Calculated properties

| crystal | symmetry | case | method | remark | result |
|---|---|---|---|---|---|
| Ag2MgSiTe4 | I-42m | - | PBEsol | - | lowest optical phonon at the zone centre (negative if imaginary) 30.01 cm⁻¹ |
| TlGeS3 | P-31m | - | Hartree-Fock | - | calculated band gap 6.41 eV |
| AlAg3Ni3Ru | R3m | - | PBEsol | - | net magnetic moment 0.22 μB per atom |
| Mg6Si2NF | Fm-3m | +1.6% biaxial strain in the (111) plane | BLYP | - | energy relative to the unstrained cell 3.096 meV/atom; mean in-plane stress, positive in tension 1.828 GPa |
| Sn3Si2 | Imma | - | SCAN+rVV10 | - | formation energy 0.17 eV per atom |
| CoAg2SiTe4 | I-4 | - | r2SCAN | not the ground state | largest spin moment on one atom 2.282 μB |
| PtZr2SiGe | I4/m | on the lattice of Ti2PtSiGe | HSE06 | - | calculated band gap 0.00 eV |
| Co5WNb2 | Imm2 | - | PBEsol | - | density of states within about 0.2 eV of the Fermi level 1.182 states/eV per atom |
| Ni3CoRu6 | P4mm | -2.4% biaxial strain in the (001) plane | SOGGA | - | density of states within about 0.2 eV of the Fermi level 1.313 states/eV per atom; spin polarisation near the Fermi level -3.78 % |
| GeTiSe3 | R-3 | at 4.5 GPa | r2SCAN+D3(BJ) | - | lattice constant a 6.249 Å; lattice constant c 18.32 Å; density 5.748 g/cm³; mean distance to the nearest neighbour 2.399 Å; shortest distance from Ti to its first shell of neighbours 2.582 Å; longest distance from Ti to its first shell of neighbours 2.587 Å |
| AlBaGeH | P3m1 | +1.5% uniaxial strain along [0001] | LDA | - | mean electron effective mass 0.25 electron masses |
| Cu3Ta13 | Amm2 | - | PET-MAD-S 1.6 (machine-learned potential) | - | lowest optical phonon at the zone centre (negative if imaginary) 66.32 cm⁻¹ |
| C7H6N2 | P2_1 | - | r2SCAN | doubtful | hole mass (harmonic mean over directions) 7.078 m_e |
| TaZnAl2 | I-4m2 | - | r2SCAN | - | calculated band gap 0.00 eV |
| AlBNP | C2/m | - | HSE06 | - | calculated band gap 2.12 eV |
| PdPt7 | Fm-3m | +2.25% biaxial strain in the (001) plane | LAK | - | density of states within about 0.2 eV of the Fermi level 1.815 states/eV per atom |